DFT (r2SCAN) gives As2O3 [Fdd2] an electronic permittivity by r2SCAN of 3.75.
DFT (r2SCAN) predicts that ordered Ga₀.₅Al₀.₅GeTe [P3̄m1] has an electronic permittivity by r2SCAN of 9.23.